{"compound": "L21 VFe2Al", "system": "Mn(Fe), 1 in 16", "method": "r²SCAN", "electronic DOS in a window of about ±0.4 eV centered on the Fermi energy [states/eV per atom]": 0.213}
{"compound": "TiMoN2", "space_group": "P-3m1", "system": "V(Ti)⁰, 36-atom cell", "method": "PBEsol", "electronic DOS in a window of about ±0.4 eV centered on the Fermi energy [states/eV per atom]": 0.447}
{"compound": "Si4Ge3C", "space_group": "P-43m", "system": "Ga(Si), 1 in 16", "method": "PBE", "remark": "doubtful", "electronic DOS in a window of about ±0.4 eV centered on the Fermi energy [states/eV per atom]": 0.169}
{"compound": "hexagonal close-packed magnesium", "method": "PBE", "electronic DOS in a window of about ±0.4 eV centered on the Fermi energy [states/eV per atom]": 0.399, "direction-averaged ω_p [eV]": 7.746, "basal-plane Drude plasma energy ħω_p [eV]": 7.574, "c-axis unscreened plasma energy [eV]": 8.078, "direction-averaged ρλ [10⁻¹⁶ Ω m²]": 9.424, "ρλ perpendicular to the c-axis [10⁻¹⁶ Ω m²]": 9.716}
{"compound": "ordered Hf0.25Ti0.75N", "space_group": "Cmmm", "system": "Pb(Ti) (site 2 of 2), 16.7% Pb", "method": "PBEsol", "electronic DOS in a window of about ±0.4 eV centered on the Fermi energy [states/eV per atom]": 0.498}
{"compound": "Nb2WMoSe8", "space_group": "Pmm2", "system": "Br(Se) (site 2 of 4), 1 in 16", "method": "MS2", "electronic DOS in a window of about ±0.4 eV centered on the Fermi energy [states/eV per atom]": 0.299}
{"compound": "Ta4C3", "space_group": "R3m", "system": "V(C)⁰ (site 3 of 3), 28-atom cell", "method": "PBEsol", "electronic DOS in a window of about ±0.4 eV centered on the Fermi energy [states/eV per atom]": 0.329}
{"compound": "Cu4SnN4", "space_group": "P-43m", "method": "LDA", "electronic DOS in a window of about ±0.4 eV centered on the Fermi energy [states/eV per atom]": 0.700}
{"compound": "TiHfCN", "space_group": "P4/mmm", "system": "V(Hf)⁰, under -1% of biaxial strain in the (001) plane (on the ordered crystal's own axes), 32-atom cell", "method": "PBE", "electronic DOS in a window of about ±0.4 eV centered on the Fermi energy [states/eV per atom]": 0.210}
{"compound": "Zr3WTiC5", "space_group": "R3m", "system": "Hf(Zr) (site 3 of 3), 11.1% Hf", "method": "PBE", "remark": "doubtful: the cells may differ in a second way, such as a distortion that only some of them made, so their differences needn't come from the stated change", "electronic DOS in a window of about ±0.4 eV centered on the Fermi energy [states/eV per atom]": 0.241}
{"compound": "Ti3Co3GeSi2", "space_group": "P-62m", "system": "Sb(Si), 16.7% Sb", "method": "r²SCAN", "electronic DOS in a window of about ±0.4 eV centered on the Fermi energy [states/eV per atom]": 0.678}
{"compound": "LiPdGaCl6", "space_group": "P-31c", "method": "r²SCAN", "electronic DOS in a window of about ±0.4 eV centered on the Fermi energy [states/eV per atom]": 0.482}
{"compound": "rock-salt TiN", "space_group": "Fm-3m", "system": "neutral N vacancy, 32-atom cell", "method": "LDA", "remark": "doubtful: the k-mesh, or the interpolation on it, may be too coarse", "electronic DOS in a window of about ±0.4 eV centered on the Fermi energy [states/eV per atom]": 0.406}
{"compound": "ordered GaSb0.75P0.25", "space_group": "P-43m", "method": "SCAN", "remark": "doubtful", "electronic DOS in a window of about ±0.4 eV centered on the Fermi energy [states/eV per atom]": 0.035}
{"compound": "TiNb2TaC4", "space_group": "P2/m", "method": "PBE", "electronic DOS in a window of about ±0.4 eV centered on the Fermi energy [states/eV per atom]": 0.339}
{"compound": "Ag2Cu2ZnCd", "space_group": "Imm2", "method": "PBE", "electronic DOS in a window of about ±0.4 eV centered on the Fermi energy [states/eV per atom]": 0.334}
{"compound": "SrAu5", "space_group": "P6/mmm", "method": "PBEsol", "electronic DOS in a window of about ±0.4 eV centered on the Fermi energy [states/eV per atom]": 0.358}
{"compound": "Zr2CSn MAX phase", "space_group": "P63/mmc", "method": "PW91", "electronic DOS in a window of about ±0.4 eV centered on the Fermi energy [states/eV per atom]": 0.398}
{"compound": "Pt4NiSi5", "space_group": "P3m1", "system": "Al(Si) (site 2 of 5), 6.67% Al", "method": "optB88-vdW", "electronic DOS in a window of about ±0.4 eV centered on the Fermi energy [states/eV per atom]": 0.364}
{"compound": "MoReS4", "space_group": "P-1", "method": "WC", "electronic DOS in a window of about ±0.4 eV centered on the Fermi energy [states/eV per atom]": 0.414}
{"compound": "TaMoSe4", "space_group": "P-6m2", "system": "Bi(Ta), 1 in 4", "method": "PBEsol", "electronic DOS in a window of about ±0.4 eV centered on the Fermi energy [states/eV per atom]": 0.270}
{"compound": "Ti2AlC MAX phase", "method": "SCAN", "electronic DOS in a window of about ±0.4 eV centered on the Fermi energy [states/eV per atom]": 0.365}
{"compound": "BaSr", "space_group": "Pm-3m", "system": "K substituting for Ba, 1 in 16", "method": "r²SCAN", "electronic DOS in a window of about ±0.4 eV centered on the Fermi energy [states/eV per atom]": 1.449}
{"compound": "TiNbGe4", "space_group": "Amm2", "system": "V(Nb)⁰, 30-atom cell", "method": "PBE", "electronic DOS in a window of about ±0.4 eV centered on the Fermi energy [states/eV per atom]": 0.405}